First-principles data

When Sc$_{12}$Ni$_{6}$Ge [No. 204] is calculated with DFT (r2SCAN), the E$_{form}$ is -0.4 eV per atom. When Ca$_{2}$Ni$_{7}$P$_{4}$ [No. 31] is calculated with r²SCAN+rVV10, the E$_{form}$ is -0.8 eV per atom.